Calculated properties

[DFT-HSE06] ordered In0.4Al0.6P (space group I-4m2, No. 119): calculated largest energy gap near the Fermi level = 2.059 eV, calculated ε(lowest unoccupied) − ε(highest occupied) = 2.059 eV
[PBEsol+SOC] Cs2U2HfTiTe10 (space group P2/m): magnetic moment = 0.17 μ_B/atom
[PET-OMat-S (machine-learned potential)] Ca3Pt2Ni7 (space group R-3m, No. 166), neutral Ni_Pt, 36-atom supercell, elemental reference states: ΔEf = 0.65 eV
[HISS+SOC] CdZn4S3Te2 (space group Imm2), (010) surface, 8.1 Å film: EA = 3.44 eV
[DFT-HSE06] La4PtPd3 (space group Pmm2, No. 25), neutral V_La (next to 3 Pd and 4 Pt), 32-atom supercell, elemental reference states (remark: doubtful: it includes the strain energy of another functional's geometry): ΔEf = 2.94 eV
[PET-MAD-S 1.6 (machine-learned potential)] Pb2CdSTe2 (space group P-3m1, No. 164): second-order elastic constant C44 = 23.07 GPa, νH = 0.325, longitudinal sound velocity vl (polycrystalline) = 3.115 km s⁻¹, polycrystalline shear wave velocity = 1.585 km s⁻¹, Debye temperature (elastic) = 170.4 K
[r²SCAN+rVV10] Bi4Sb2SeTe8 (space group P3m1, No. 156), neutral Se_Te (site 6 of 8), 45-atom supercell: calculated largest energy gap near the Fermi level = 0.484 eV, calculated ε(lowest unoccupied) − ε(highest occupied) = 0.484 eV
[r²SCAN+SOC] CaAu2In(10-10) slab (space group P63/mmc, No. 194), film thickness 4.1 Å (remark: doubtful): work function φ = 3.62 eV